DFT results

Task: estimate the RPBE on r²SCAN+rVV10 geometries result for individual Nb atom on a free-standing 1H-WS2 monolayer in which O occupies one S site of the upper S plane (remark: not checked against measurements; a trap on the path costs more to leave; from below, a trap on the path costs more to leave; assumes that the spin changes freely).
Answer: penetration barrier from above, relative to the landing site 3.14 eV and E_a for penetration of the sheet from below, from the landing site 2.88 eV

Q: What does r²SCAN+rVV10 give for one Hf atom on free-standing monolayer 1H-WSe2 with a vacancy of one W and all its six Se neighbours (remark: not checked against measurements; may not be converged; the empty opening is metastable; leaving the opening costs more)?
A: The cross-layer diffusion barrier starting at the landing site is 0.10 eV.

Q: What does rev-vdW-DF2 give for one Sr atom on free-standing monolayer 1H-NbS2 with two S vacancies, one in each face and as close as they can be (remark: not checked against measurements; a trap on the path costs more to leave)?
A: The cross-layer diffusion barrier starting at the landing site is 3.44 eV.

Task: estimate the RPBE on r²SCAN+rVV10 geometries result for lone In adatom on a suspended 1H-MoS2 sheet, one layer thick, strained 4% in biaxial tension, with two nearest S vacancies on opposite surfaces (remark: not checked against measurements; the saddle is unconfirmed; assumes that the spin changes freely).
Answer: cross-layer diffusion barrier starting at the landing site 2.23 eV